Simulation summary

Sr₂RuNbO₆ (P4/mmm) | PBEsol | density of states within about 0.2 eV of the Fermi level 0.290 states/eV per atom | spin polarisation near the Fermi level -24.75 % | largest spin moment on one atom 0.764 μB
PtVGeSi (Pm) | PBEsol | density of states within about 0.2 eV of the Fermi level 0.630 states/eV per atom
MnFeAlAs (P2₁), +1% uniaxial strain parallel to [100] | WC | density of states within about 0.2 eV of the Fermi level 0.589 states/eV per atom | spin polarisation near the Fermi level -58.98 % | largest spin moment on one atom 2.041 μB
GaSb (P4/mmm), fixed AlSb cell | RPBE | density of states within about 0.2 eV of the Fermi level 0.533 states/eV per atom | mean Fermi velocity 12.54 10⁵ m/s
CoNiO₂ (R3̄m) | WC | density of states within about 0.2 eV of the Fermi level 0.667 states/eV per atom | mean Fermi velocity 1.307 10⁵ m/s | spin polarisation near the Fermi level -99.61 % | largest spin moment on one atom 2.363 μB
gamma′-Pt₃Al | PBE | density of states within about 0.2 eV of the Fermi level 0.657 states/eV per atom | mean Fermi velocity 3.851 10⁵ m/s
CaCu5-type SrCu₅, (0001) biaxial strain, ε∥ = -3%, ε⊥ = 0 | LDA (VWN) | density of states within about 0.2 eV of the Fermi level 0.483 states/eV per atom
Co₄TiAl₃ (Im3̄m), fixed Co₄Al₃Fe cell | PW91 | density of states within about 0.2 eV of the Fermi level 0.589 states/eV per atom | largest spin moment on one atom 0.000 μB
ordered Hf₀.₅Zr₀.₅N (P6̄m2) | optB88-vdW | density of states within about 0.2 eV of the Fermi level 0.254 states/eV per atom
HfZr₂N₃ (P3̄m1), +2.25% uniaxial strain parallel to [0001] | PBE | density of states within about 0.2 eV of the Fermi level 0.322 states/eV per atom | energy relative to the unstrained cell 5.559 meV/atom | uniaxial stress, positive in tension 6.806 GPa
TaMoRe₂ (P2/m) | PBE | density of states within about 0.2 eV of the Fermi level 0.793 states/eV per atom | mean Fermi velocity 5.302 10⁵ m/s
YAl₂Ge₂ (P3̄m1) | LDA | density of states within about 0.2 eV of the Fermi level 0.301 states/eV per atom
Sc6Lu2CN (Fm-3m) | r2SCAN | density of states within about 0.2 eV of the Fermi level 1.671 states/eV per atom
IrCuAl₂ (P4/mmm), biaxially strained by -3% in the (100) plane | r2SCAN | density of states within about 0.2 eV of the Fermi level 0.318 states/eV per atom
LaCBr, two-dimensional structure | r2SCAN | density of states within about 0.2 eV of the Fermi level 0.333 states/eV per atom
Ta₂AlGe (Immm) | PBEsol | density of states within about 0.2 eV of the Fermi level 0.476 states/eV per atom | mean Fermi velocity 5.389 10⁵ m/s